Compound & Symmetry & System & Method & Remark & Result \\
\hline
otherwise hydrogen-terminated 4H-SiC(000-1) surface with steps one bilayer high & - & reaction C2H4(g) → C2H4* (addition to dangling bonds; one C atom bonds to the bare site) at a bare Si atom at a step's edge, H on an adjacent Si, 2.62 nm² surface cell & r2SCAN+rVV10 & this method missed its lab check on barriers; no saddle was found & activation barrier (from the start of the path) 0.00 eV \\
reactant complex of the gas-phase protolysis WOCl4 + (CH3)3CNH2 → WO((CH3)3CNH)Cl3 + HCl & - & calculated as a singlet & PBE0-D3(BJ)//ωB97X-D3(BJ) & not checked against measurements & enthalpy at 298 K relative to the separated reactants -98.3 kJ/mol \\
gas-phase dissociation GeH2(SMe2) → GeH(SMe2) + H & - & - & r2SCAN-D4//ωB97X-D3(BJ) & not checked against measurements & bond dissociation energy at 0 K 2.88 eV \\
the gas-phase dissociative ionization e⁻ + SbH2Me → SbH2⁺ + CH3 + 2 e⁻ & - & - & PBE0-D3(BJ)//ωB97X-D3(BJ) & not checked against measurements & thermochemical threshold energy at 0 K 11.09 eV \\
gas-phase reaction InH2(OiPr) → InH2(OH) + propene & - & - & ωB97M-V//PBE0-D3(BJ) & not checked against measurements & reaction enthalpy at 298 K 56.3 kJ/mol; Gibbs energy of reaction at 298 K and 1 bar 7 kJ/mol; Gibbs energy of reaction at 500 K and 1 bar -29 kJ/mol; Gibbs energy of reaction at 700 K and 1 bar -63 kJ/mol \\
gaseous MgMeCl & - & - & PBE0-D3(BJ) & - & dipole moment 2.19 D; HOMO energy -7.60 eV; computed HOMO-LUMO gap 6.44 eV; zero-point energy 93.9 kJ/mol; standard entropy at 298 K 288 J/(mol K); harmonic wavenumber of the strongest infrared band 582 cm-1 \\
CaPdPb & P-62m & relaxed using the r2SCAN functional & r2SCAN + Boltzmann transport with a constant relaxation time & this method missed its lab check on Hall coefficients for a constant mean free path & ordinary weak-field Hall coefficient at 295 K (negative if electron-like) (field along a) 4.09 ×10⁻¹⁰ m³/C; ordinary weak-field Hall coefficient at 295 K (negative if electron-like) (field along c) 11.8 ×10⁻¹⁰ m³/C; ordinary weak-field Hall coefficient at 295 K (negative if electron-like) (averaged over directions) 6.68 ×10⁻¹⁰ m³/C \\
the reaction CH3CHNHCH3* → CH3CNHCH3* + H* on Ir(111) & - & - & RPBE//rev-vdW-DF2 & not checked against measurements & reaction energy (each species adsorbed separately) -0.11 eV \\
uncovered amorphous InGaZnO$_4$ surface & - & etch step CCl4(g) → CCl3 (on 1 Ga and 1 O) + Cl (on 2 Zn) (CCl4 breaking its C-Cl bond), surface area of 1.16 nm² per cell & RPBE//r2SCAN+rVV10 & not checked against measurements; one patch of a glass that a learned potential made; the saddle may be that of another motion & activation barrier (from the adsorbed state) 0.27 eV; transition-state energy (relative to the separated reactants) 0.42 eV; reverse barrier 2.08 eV; overall barrier (largest rise from any state to a later one) 0.42 eV \\
Cu$_2$Al$_3$ & P-3m1 & - & rev-vdW-DF2 & - & highest phonon frequency, without LO-TO splitting 350 cm-1; zero-point energy 0.038 eV/atom; vibrational entropy at 298 K per mole of formula units 146.4 J/(mol K) \\
hydrogenated amorphous silicon carbide (SiC:H) with 42% H (modelled as Si40C44H60) & - & one CO2 molecule, at one cell's bottleneck, centred 1.48 Å from the nearest atom of the undisturbed glass, closest contact C to H 2.00 Å & PBE0-D3(BJ) on r2SCAN+rVV10 geometries & not checked against measurements; the glass is a bond-switching model; for the intact gas, which may also react with the glass & barrier to permeation (highest point of the easiest path through the glass, relative to the free gas) 0.78 eV; barrier to diffusion (highest point of the easiest path through the glass, relative to the lowest site) 1.09 eV \\
aluminum nitride & - & B dopant on an Al site neighboring H at an interstitial site, charge-state-specific ground-state geometry & DD-r2SCAN & not checked against measurements & transition level above valence band (+1/-1) 4.44 eV; pressure coefficient of the transition level's height above the valence band (+1/-1) 5 meV/GPa; pressure coefficient of the transition level's depth below the conduction band (+1/-1) 39 meV/GPa \\